HSE06+D3(BJ) gives C6H8Ga2O4 (P-1) a calculated smallest direct gap of 4.454 eV.

hybrid DFT (HSE06) predicts that Cu4HgSe6Sn2Te2Zn (No. 8) ([010] axis strained by +3%, remaining dimensions unchanged) has a calculated smallest direct gap of 0.373 eV.

DFT (r2SCAN) gives In4IrSc5 (No. 123) a density of states within about 0.2 eV of the Fermi level of 0.774 states/eV per atom.

DFT (r2SCAN) gives LiPd2Sb (No. 225) a density of 8.964 g/cm³, a mean distance to the nearest neighbour of 2.739 Å, a lattice constant a of 6.325 Å and a mean distance from the Li site to its 8 nearest neighbours of 2.739 Å.